| Crystal | Symmetry | Method | Remark | ΔE_mix vs. Imma PtAgPb and Imma PtAgMg [meV/atom] |
|---|---|---|---|---|
| Pt4Ag4MgPb3 | Pmm2 | LAK | doubtful: it includes the strain energy of another functional's geometry | 12.71 |